Computed values

Calculations on a metal with a share of the trapped electrons at an O vacancy holding one H (charge -1; with two electrons trapped on metals) in amorphous Ga-Zn oxide (Ga:Zn = 1:5) with HSE06 on r2SCAN geometries (remark: such values missed their lab check; a learned potential made the glass; some sites may ionize in a larger cell; some sites aren't minima in HSE06; most sites are probably less stable than at charge +1) yield a mean absolute ⁶⁷Zn quadrupolar coupling constant C_Q over 31 sites where that atom is Zn of 24.3 MHz, a ⁶⁷Zn NMR quadrupolar coupling magnitude abs(C_Q), lowest of 31 Zn sites of 10.1 MHz, a largest absolute ⁶⁷Zn NQCC (C_Q) of 31 sites with Zn in that position of 53.2 MHz, a 1σ dispersion in the magnitude of C_Q (e²qQ/h) for ⁶⁷Zn over 31 zinc sites of 11.1 MHz, a ⁶⁷Zn NQCC magnitude abs(C_Q), averaged over the 3 sites where it is bonded to 2 O of 43.2 MHz and a mean ⁶⁷Zn abs(C_Q), 6 sites bonded to 2 O and 1 H of 28.5 MHz.